DFT results

| Formula | Symmetry | Case | Theory | Remark | Surface energy [J/m²] |
|---|---|---|---|---|---|
| Ge7Si25 | P1 | (02-3) surface | r2SCAN | may be polar | 1.56 |